monoclinic CoMn<sub>2</sub>O<sub>5</sub> (Cc, No. 9) | r²SCAN+U | formation enthalpy -1.69 eV atom⁻¹